First-principles data

clean AlN(0001)-(2×2) surface with Al adatoms, reaction SiH4(g) → SiH3* + H* (dissociative adsorption; SiH3 goes to the Al adatom and H to the Al rest atom) at an adatom and the nearest rest atom (bare Al and bare Al), 1.00 nm² cell
functional: transition-state theory on HSE06-D3(BJ)//r2SCAN+rVV10
remark: r2SCAN+rVV10 missed its lab check on barriers; other bonds change too
log10 of the reaction rate per free site (s⁻¹) from the gas phase at 1 Torr and 1600 °C: 4.6

RuAl in Pm-3m, no. 221, isolated 1.04 nm thick (100) slab, 7 atomic layers, both faces Al-terminated, with 5.6 O atoms/nm² adsorbed in an ordered layer on the top face, 300 K, current along [010]
functional: PBEsol on rescaled r2SCAN geometries
remark: not checked against measurements
Sharvin conductance per width G$_{Sh}$/W at a Fermi-level offset of -0.2 eV: 10.8 G₀/nm
Sharvin conductance per width G$_{Sh}$/W at a Fermi-level offset of -0.1 eV: 9.68 G₀/nm
Sharvin conductance per width G$_{Sh}$/W at a Fermi-level offset of +0.1 eV: 8.39 G₀/nm
Sharvin conductance per width G$_{Sh}$/W at a Fermi-level offset of +0.2 eV: 7.57 G₀/nm

rutile-type TiO$_2$ with 2 substitutional Al on the Ti sublattice and 1 vacancy on the O sublattice per 16-formula-unit cell, lowest arrangement found, (001) film at +1% biaxial strain, space group Cm, the ideal rutile cell's axes a ≤ b
functional: r2SCAN+rVV10
remark: not checked against measurements; the rutile cell can't hold a distortion that may lower it; functionals disagree on whether it's polar; the cell is polar, so this may be a frozen ferroelectric's response; undoped rutile TiO2 comes out much too soft; includes local shifts around the defects
ionic polarisation using formal charges: 7.4 μC cm⁻²

gaseous GaMe(OH), name: hydroxo(methyl)gallium
functional: ωB97M-V//ωB97X-D3(BJ)
positive-ion energy change on relaxing from the neutral's geometry: -1.07 eV
change in anion energy upon geometry optimization from the neutral structure: -0.33 eV

bare (0001) face of ruthenium, reaction HfCl4 → HfCl3* + Cl* at a full inhibitor layer of methanethiol (bound by MeSH → CH3S* + ½ H2; 6.3 per nm²), 1.57 nm² cell
functional: r2SCAN+rVV10
remark: an unconfirmed saddle
r‡(Hf–Cl) for the reacting atoms: 3.37 Å
r‡(Cl–Ru) for the reacting atoms: 2.58 Å

amorphous oxide with a metal composition of In:Ga:Zn = 1:1:4, O atom (neighbours Zn at 1.97 Å (which has 4 O), Zn at 1.99 Å (4 O), Zn at 2.01 Å (4 O), Zn at 2.03 Å (4 O)), defect-free, quenched sample 3, 1 eV broadening, energy scale calibrated to ZnO's measured peak
functional: LAK with a full core hole on r2SCAN geometries
remark: not checked against measurements; a learned potential made the glass
O K-edge XANES peak height (absolute cross section, peak 1 of 2): 1.39 Mb
oxygen K-edge photoabsorption cross section at peak 2 of 2: 0.46 Mb

W native oxide, modeled as a-WO$_3$ with 4.1 OH/nm², reaction O-H* + Ru(EtCp)2 → O-Ru(EtCp)* + EtCpH (Ru(EtCp)2 = bis(ethylcyclopentadienyl)ruthenium) at a full inhibitor layer of (dimethylamino)trimethylsilane (bound by SiMe3(NMe2) + H* → SiC3H9* + C2H7N; 2.7 per nm²), 1.46 nm² cell
functional: optB88-vdW//r2SCAN+rVV10
remark: not checked against measurements; one patch of a glass that a learned potential made
reaction energy from the separated reactants to the adsorbed products: 2.08 eV
ΔE, separated reactants → separated products: 3.00 eV

WSi2 in I4/mmm, dissolved Ti, rich limits set by the pure elements or spontaneous vacancies, ignoring other compounds
functional: PBEsol on r2SCAN geometries
remark: the same calculation in r2SCAN missed its lab check; may not be converged with the cell's size; this route is in doubt
Q (V_W mechanism, equilibrium, W-rich, from the most stable site): 9.85 eV
activation energy for W-vacancy-mediated diffusion at equilibrium under Si-rich conditions, referenced to the most stable site: 8.52 eV

glassy Hf$_2$Si$_2$O$_5$N$_2$, reaction Si-N + H2O → Si-OH + H-N of one molecule with one Si-N bond, at one 1.7 Å bond picked as typical, with the attacked Si bonded to 2 O and 2 N, and the leaving N to 3 Si at angles of 122° and 123° to the bond, before the molecule comes
functional: r2SCAN+rVV10
remark: a learned potential made the glass
attacked-Si Bader charge: 3.18 e
Bader effective charge of the departing N atom: -2.33 e

the reaction NbH3Cp2(g) + 2 SiCl4(g) + 23/6 H2(g) → NbSi2(s) + CpH(g) + 5/3 CH3CCH(g) + 8 HCl(g)
functional: RPBE//rev-vdW-DF2
remark: this method missed its lab check, putting depositions too far uphill
ΔE$_{el}$ for the reaction: 6.46 eV
reaction free energy at 200 °C with each gas at 1 bar: 3.29 eV
reaction free energy at 300 °C with each gas at 1 bar: 2.61 eV
reaction free energy at 400 °C with each gas at 1 bar: 1.95 eV

amorphous InGaZnO4 of low density (5.53 g/cm³), O atom (neighbours Ga at 1.82 Å (which has 3 O), In at 2.18 Å (5 O), In at 2.18 Å (6 O); 3.13 Å from the defect) at an O vacancy (charge +1; the missing O was bonded to 3 In and 1 Ga; nearest metals In at 1.7 Å, Ga at 2.0 Å, In at 2.5 Å, In at 2.5 Å and Zn at 3.3 Å)
functional: HSE06 on r2SCAN geometries
remark: not checked against measurements; a learned potential made the glass; this form is never the stable one in HSE06
¹⁷O isotropic hyperfine coupling constant: -33.9 MHz
smallest-magnitude principal value of the ¹⁷O hyperfine tensor: -22.7 MHz
principal ¹⁷O hyperfine coupling constant of intermediate magnitude: -23.0 MHz
¹⁷O hyperfine tensor eigenvalue of greatest magnitude: -56.0 MHz

amorphous oxide of In and Ga in the atomic ratio 1:5, O atom (neighbours Ga at 1.88 Å (which has 4 O), Ga at 1.95 Å (4 O), In at 2.29 Å (7 O), In at 2.58 Å (5 O); 3.02 Å from the defect) at an O vacancy holding one H (charge 0; as H on metal; the missing O was bonded to 1 In and 2 Ga; nearest metals Ga at 1.9 Å, In at 2.1 Å, Ga at 2.1 Å, Ga at 3.1 Å and Ga at 3.6 Å)
functional: r2SCAN
remark: not checked against measurements; a learned potential made the glass; this form is never the stable one in HSE06
¹⁷O isotropic hyperfine coupling constant: -111 MHz
smallest-magnitude principal value of the ¹⁷O hyperfine tensor: -94.0 MHz
principal ¹⁷O hyperfine coupling constant of intermediate magnitude: -94.0 MHz
¹⁷O hyperfine tensor eigenvalue of greatest magnitude: -145 MHz

dissociation of adsorbed PF$_2$ into PF* and F* on Si-terminated t-MoSi$_2$(112) (tetragonal)
functional: harmonic transition-state theory on rev-vdW-DF2
remark: this method missed its lab check on barriers
decadic logarithm of the forward rate coefficient in s⁻¹ at 200 °C: 5.6
decadic logarithm of the forward rate coefficient in s⁻¹ at 300 °C: 6.7
decadic logarithm of the forward rate coefficient in s⁻¹ at 400 °C: 7.6
log10(k$_{rev}$/s⁻¹) at 300 °C, per site at unit coverages: -5.4

gas-phase DEA pathway of Al(SH)$_3$ with Al(SH)$_2$⁻ as the ionic fragment and SH as the neutral fragment
functional: ωB97M-V//ωB97X-D3(BJ)
remark: not checked against measurements
thermodynamic threshold energy at 0 K: 1.95 eV

4H-SiC in P6$_3$mc, no. 186, $\mathrm{Fe_{Si}}$ center, 4H polytype, charge +2, spin 1, on the hexagonal site of Si, about C3v symmetry, nucleus: C with 4 Si at 1.88 to 1.90 Å, 4.74 Å from the atom with the most spin, mean of 6 alike
functional: r2SCAN on HSE06 geometries
remark: may be spin-contaminated; in a test radical the isotropic part was over 25% off the all-electron value
¹³C Fermi contact term a: -0.28 MHz
dipolar ¹³C hyperfine coupling constant T (A∥ = a$_{iso}$ + 2T): -0.53 MHz

bare GaAs(001)c(4×4)α slab, reaction Ga(CH3)3(g) → Ga(CH3)2* + CH3* (dissociative adsorption; Ga(CH3)2 goes to the As atom and CH3 to the Ga atom) at the two atoms of one dimer (bare Ga and bare As), the dimer is the middle one of its block, 1.28 nm² cell
functional: HSE06-D3(BJ)//r2SCAN+rVV10
remark: not checked against measurements
E$_{ads}$ of the unreacted molecule (negative = bound): -0.71 eV
reaction energy with the separated reactants as the zero of energy, to the product: -1.59 eV

oxygen vacancy (V_O) close to the interface between amorphous Al$_2$O$_3$ and amorphous InGaZnO$_4$, 2.0 Å into the amorphous Al2O3 from interface 2, at a site bonded to 2 Al
functional: HSE06
remark: one site in one model; shallow levels aren't counted; a lower structure may be missing
charge state stable throughout the band gap of amorphous InGaZnO$_4$: 2 e

overlayer of SiCl on Si-terminated C54-phase TiSi$_2$(111), 1.36 nm² cell
functional: rev-vdW-DF2
surface work function at 0.7 adsorbates/nm²: 4.80 eV
mean Bader charge per adsorbate at 0.7 per nm²: -0.38 e
surface work function at 7.3 adsorbates/nm²: 5.53 eV
mean Bader charge per adsorbate at 7.3 per nm²: -0.19 e

Si diffusion along the Σ9 (221)[1-10] STGB in fcc Cu
functional: RPBE
remark: the same calculation in r2SCAN missed its lab check
segregation energy, E$_{seg}$, with respect to the most stable bulk site in Cu (negative for attraction): -0.20 eV

oxidation by aqueous HO$_2$⁻ of the Ge–Ge bond in germanium modeled as a Ge(GeH$_3$)$_2$F–GeH$_3$ cluster, 3 further explicit waters, etchant at 1 mol/L, multistep oxidation
functional: LC-ωPBE-D3(BJ)/SMD//B3LYP-D4
remark: this method missed its lab check; the change with temperature is unreliable; ωB97M-V's barriers for Ge and SiGe are far above those from measured etch rates
log₁₀(k$_{TST}$/s⁻¹) per bond (80 °C, [etchant] = 1 M): -4.0

wurtzite GaN with Y on 8.33% of the cation sites, (0001) film at +1% biaxial strain, one quasi-random Ga44Y4N48 cell, lowest unconstrained path found for polarization reversal in 48 formula units
functional: r2SCAN
remark: not checked against measurements
switching barrier E$_b$: 90.6 meV per formula unit

vapor-phase elimination of atomic F from CH$_2$FCF$_3$ to give CH$_2$FCF$_2$, parent molecule: 1,1,1,2-tetrafluoroethane
functional: r2SCAN-D4//ωB97X-D3(BJ)
remark: not checked against measurements
BDE at 0 K: 5.21 eV

β-Si$_3$N$_4$ (0001) with surface densities of 6.0 nm⁻² for NH$_2$ and 6.0 nm⁻² for NH, Cl atom (bonded to Ge; Cl-Ge 2.37 Å; one of 2 alike) of intact adsorbed GeCl4, coverage 0.67 per nm²
functional: r2SCAN ΔSCF on r2SCAN+rVV10 geometries
remark: its lab check passed, but had no case like this; a bond of the surface opens
Cl 2p3/2 XPS binding energy referred to the vacuum level of the surface before adsorption and calibrated to a single measured peak: 201.59 eV

O-vacancy defect in an a-In-Ga-O film composition of In:Ga = 3:1 (atomic), 180-atom sample no. 7
functional: HSE06 + transition-state theory with r2SCAN prefactors
remark: a learned potential made the glass; not checked against measurements
log₁₀(D / cm² s⁻¹) in charge state +2 at 100 °C: -23.6
log₁₀(D / cm² s⁻¹) in charge state +2 at 200 °C: -19.3
log₁₀(D / cm² s⁻¹) in charge state +2 at 300 °C: -16.6
log₁₀(D / cm² s⁻¹) in charge state +2 at 400 °C: -14.6

C on Se's site in free-standing monolayer MoSSe (Janus 2H)
functional: r2SCAN+rVV10 + SOC
remark: such values missed their lab check
charge-state transition level (0/1-) referenced to the VBM: 1.17 eV
charge-state transition level (0/1-) under the CBM: 0.43 eV
CTL (0/-1) w.r.t. vacuum: -4.64 eV

Cl-substituted Si(100)-(2×1):OH,H (3.4 Cl/nm² replacing OH, originally one OH and one H per dimer with every OH on the same side of the row), recoil ejection of SiCl from the surface, kick along the outward normal to the group SiCl as a whole, which has 3 Si-Si bonds to the surface and whose Si lies 1.95 Å below the highest atom, 1.18 nm² cell at 0 K, one trajectory after a recoil of 10.19 eV
functional: r2SCAN molecular dynamics
kinetic energy of the SiCl centre-of-mass motion normal to the surface after 9.44 fs: 9.20 eV
kinetic energy of the SiCl centre-of-mass motion normal to the surface after 19.54 fs: 7.02 eV
kinetic energy of the SiCl centre-of-mass motion normal to the surface after 32.53 fs: 4.48 eV
kinetic energy of the SiCl centre-of-mass motion normal to the surface after 47.57 fs: 3.07 eV
kinetic energy of the SiCl centre-of-mass motion normal to the surface after 65.17 fs: 2.24 eV
kinetic energy of the SiCl centre-of-mass motion normal to the surface after 84.97 fs: 1.54 eV

gaseous Ta(NtBu)(NEt2), name: (tert-butylimido)(diethylamido)tantalum
functional: ωB97M-V//ωB97X-D3(BJ)
remark: not checked against measurements
ionization energy without geometry relaxation: 6.11 eV
adiabatic IE with rearrangement upon ionization: 5.83 eV
vertical first electron affinity: 0.35 eV
adiabatic electron affinity EA_ad: 0.69 eV

single C dopant replacing a host atom 2.2 Å under the Ti(0001) surface
functional: rev-vdW-DF2
remark: this method missed its lab check on pure metals; magnetic, but relaxed without spin; a whole plane shifted sideways, so it may depend on the slab's size; metastable, as a structure with a displaced host atom lies over 1 eV lower; reference state: metastable, as a structure with a displaced host atom lies over 1 eV lower
ΔE$_{seg}$ (this site minus the equivalent site at 4.5 Å depth): -0.64 eV

Al(CH3CH(CH2)CH3)3 adsorbed on Al-terminated θ-CuAl2(001) precovered with 15.9 Al per nm², 1.83 nm² cell
functional: r2SCAN+rVV10//rev-vdW-DF2
remark: the same calculation in rev-vdW-DF2 missed its lab check on clean surfaces; the surface itself rearranges; a bond is so stretched that an adsorbate may be little more than its pieces; an adsorbed state may be short-lived
E$_{ads}$ (negative if bound): -1.45 eV

gas-phase dissociation Sn(OH)(acac) → Sn(acac) + OH, acac: acetylacetonato
functional: ωB97M-V//ωB97X-D3(BJ)
remark: not checked against measurements
BDE at 0 K: 4.08 eV

HfO2/SiO2 on Si(001), O atom (bonded to 2 Si at 1.64 Å with an angle of 134°; 3.1 Å from the defect's centre; 0.8 Å into the amorphous SiO2 from the Si/SiO2 interface at the channel's upper face) at interstitial H (charge -1; 2.2 Å into the amorphous SiO2 from the Si/SiO2 interface at the channel's upper face) in a stack
functional: HSE06 ΔSCF
remark: atoms' shifts narrowly missed their lab check; one small model of the interface; includes a wider rearrangement of the stack
O 1s binding energy shift with respect to the same atom without the defect: 0.01 eV

gaseous Mo(C2H4)(CO)5, name: pentacarbonyl(ethylene)molybdenum
functional: ωB97M-V//ωB97X-D3(BJ)
proportion of Mo 4d character in the vertically ionised molecular orbital: 67 %
proportion of O 2p character in the vertically ionised molecular orbital: 17 %
proportion of C 2p character in the vertically ionised molecular orbital: 13 %
RMS radius of the vertically ionized orbital: 1.8 Å